According to transition-state theory on PBEsol with r2SCAN+rVV10's prefactor, a single Cu adatom at an Sn-substituted close-packed step of Cu(100), with every second edge atom replaced by Sn (remark: the same calculation in r2SCAN+rVV10 missed its lab check on barriers; the adatom is metastable, as it's lower once it enters or rearranges the surface; the added element's arrangement is assumed) has a hop frequency per pathway along the bottom of the step at 25 °C of 250000 s⁻¹, a hop frequency per pathway along the bottom of the step at 100 °C of 6.7e+06 s⁻¹, a hop frequency per pathway along the bottom of the step at 250 °C of 2.9e+08 s⁻¹ and a hop frequency per pathway along the bottom of the step at 400 °C of 2.3e+09 s⁻¹.

At the transition-state theory on r2SCAN+rVV10 level, a single Mo atom adsorbed at an A-type, square-microfaceted step of Ir(111) (remark: this method missed its lab check on barriers) shows a hop frequency per pathway along the bottom of the step at 25 °C of 5.3e-09 s⁻¹, a hop frequency per pathway along the bottom of the step at 100 °C of 9.8e-05 s⁻¹, a hop frequency per pathway along the bottom of the step at 250 °C of 7.2 s⁻¹ and a hop frequency per pathway along the bottom of the step at 400 °C of 3600 s⁻¹.

According to transition-state theory on r2SCAN+rVV10 with PBEsol's prefactor, a single Rh adatom at an A-type step on Rh(111) with Ni in every other edge site (remark: this method missed its lab check on barriers; the slab's magnetism may be an artefact; the added element's arrangement is assumed) has a hop frequency per pathway along the bottom of the step at 25 °C of 0.14 s⁻¹, a hop frequency per pathway along the bottom of the step at 100 °C of 76 s⁻¹, a hop frequency per pathway along the bottom of the step at 250 °C of 100000 s⁻¹ and a hop frequency per pathway along the bottom of the step at 400 °C of 5.4e+06 s⁻¹.

According to transition-state theory on PBEsol, a single Ru adatom at an Ti-decorated B step of Ru(0001) (triangular microfacet, Ti in every third edge site) (remark: the same calculation in r2SCAN+rVV10 missed its lab check on barriers; the adatom is metastable, as it's lower once it enters or rearranges the surface; functionals disagree on its spin; the added element's arrangement is assumed) has a hop frequency per pathway along the bottom of the step at 25 °C of 180 s⁻¹, a hop frequency per pathway along the bottom of the step at 100 °C of 17000 s⁻¹, a hop frequency per pathway along the bottom of the step at 250 °C of 3.3e+06 s⁻¹ and a hop frequency per pathway along the bottom of the step at 400 °C of 6e+07 s⁻¹.